crystal  case  functional  remark  binding energy E_b of the indium 3d5/2 level with respect to the vacuum level of the surface without adsorbates (calibrated to one measured line) [eV]
hydroxylated (111)-oriented slab of bixbyite In2O3 with 3.4 bridged OH groups per nm²  surface In atom (bonded to 5 O; 1.5 Å below the adsorbate-free surface's top heavy atom) beside the adsorbed product of the step O-H* + AlCl3 → O-AlCl2* + HCl, coverage 0.56 × 10¹⁴ cm⁻²  r2SCAN ΔSCF on r2SCAN+rVV10 geometries  its lab check passed, but had no case like this; its calibration, in a metal, may not carry over; the product may have lower forms  448.76